rock-salt zirconium(III) nitride in Fm-3m, neutral B_{i} defect, 32-atom cell, N-rich
functional: r²SCAN
remark: doubtful
formation energy: 3.62 eV

tetragonal BiOBr in P4/nmm, neutral Bi vacancy, 24-atom cell, from the pure elements
functional: rev-vdW-DF2
formation energy: 6.77 eV

CuH (cuprous hydride) in P63mc, neutral H_{i} defect, 48-atom cell, Cu-rich
functional: GGA-PBEsol
formation energy: 1.25 eV

AsSbSTe2, neutral S vacancy in a sheet, under +1.5% of biaxial strain in its plane, 35-atom cell, from the pure elements
functional: SevenNet-l3i5+D3(BJ) (machine-learned potential)
formation energy: 0.69 eV

rock-salt zirconium(IV) carbide in Fm-3m, neutral V_{C} defect, 32-atom cell, C-rich
functional: GGA-PBEsol
formation energy: 1.14 eV

AlAs2Ga2P in P3m1, neutral Al_{As} defect (next to 3 Al and 1 Ga), 24-atom cell, from the pure elements
functional: r²SCAN
remark: doubtful: it includes the strain energy of another functional's geometry
formation energy: 3.37 eV

Ge3Si13 in Pm, neutral Ge_{Si} defect (site 12 of 13), 32-atom cell, Si-rich
functional: DFT-LDA
remark: doubtful: it includes the strain energy of another functional's geometry
formation energy: -0.14 eV

Cd3S2Se in P3m1, neutral V_{Cd} defect (next to 3 S and 1 Se), 24-atom cell, from the pure elements
functional: WC
remark: doubtful: it includes the strain energy of another functional's geometry
formation energy: 3.73 eV

Al2AsP in R3m, neutral Al_{i} defect, 28-atom cell, from the pure elements
functional: DFT-LDA
remark: doubtful: it includes the strain energy of another functional's geometry
formation energy: 2.99 eV

Al5AsIn2Sb6 in P1, neutral V_{In} defect (site 2 of 2), 28-atom cell, from the pure elements
functional: r²SCAN
remark: doubtful: it includes the strain energy of another functional's geometry
formation energy: 2.84 eV

GeSi2 in P3m1, neutral Si vacancy (next to 1 Ge and 3 Si), 24-atom cell, Ge-rich
functional: r²SCAN
remark: doubtful: it includes the strain energy of another functional's geometry
formation energy: 3.43 eV

MgSe2Zn in R-3m, neutral V_{Mg} defect, 28-atom cell, from the pure elements
functional: MACE-MPA-0 (machine-learned potential)
formation energy: 3.02 eV

Cd4Hg2S3Se3 in P3m1, neutral Li_{i} defect, 36-atom cell, from the pure elements
functional: GGA-PBE
formation energy: -1.12 eV

Hf3Si2 in P4/mbm, neutral V_{Hf} defect (6-fold site), 30-atom cell, Hf-rich
functional: GGA-PBEsol
formation energy: 4.09 eV

MoSi2-type Hf2Cu in I4/mmm, neutral Hf-on-Cu antisite, under -1% of biaxial strain in the (001) plane, 27-atom cell, Cu-rich
functional: GGA-PBEsol
formation energy: 2.69 eV

Mo2SeTe3 in P3m1, neutral Mo vacancy (site 1 of 4), 36-atom cell, from the pure elements
functional: MACE-MPA-0 (machine-learned potential)
remark: doubtful: it includes the strain energy of another functional's geometry
formation energy: 2.25 eV

Sn4S5Se3 in R3m, neutral Se-on-S antisite (site 3 of 3), 24-atom cell, from the pure elements
functional: r²SCAN
formation energy: 0.12 eV

Mo3Te8W in Imm2, neutral W_{Mo} defect (site 2 of 2), 24-atom cell, from the pure elements
functional: vdW-DF-cx
remark: doubtful: it includes the strain energy of another functional's geometry
formation energy: 0.67 eV

Al4Sb3As in P-43m, neutral As-on-Sb antisite, 32-atom cell, from the pure elements
functional: PET-OMat-S+D3(BJ) (machine-learned potential)
formation energy: -0.62 eV

Ga2AlAsSb2 in Imm2, neutral Sb-on-Al antisite, 30-atom cell, from the pure elements
functional: GGA-PBEsol
remark: doubtful
formation energy: 1.53 eV

Si2Sn in Cm, neutral V_{Si} defect (next to 2 Si and 2 Sn), 30-atom cell, Sn-rich
functional: r²SCAN
remark: doubtful: it includes the strain energy of another functional's geometry
formation energy: 3.06 eV

Al4InSb5 in P1, neutral V_{Al} defect (site 3 of 4), 30-atom cell, from the pure elements
functional: r²SCAN
remark: doubtful: it includes the strain energy of another functional's geometry
formation energy: 2.80 eV

rhombohedral tetraaluminium tricarbide, neutral V_{C} defect (6-fold site), under -1.5% of biaxial strain in the (0001) plane, 28-atom cell, C-rich
functional: TPSS
remark: doubtful: it includes the strain energy of another functional's geometry
formation energy: 3.07 eV

kyanite (Al2O5Si), neutral V_{O} defect (site 5 of 10), 32-atom cell, from the pure elements
functional: LAK
remark: doubtful: it includes the strain energy of another functional's geometry
formation energy: 7.42 eV